- PtO2, sheet, +1.6% biaxial strain in its plane: DFT (LDA) electron affinity 5.50 eV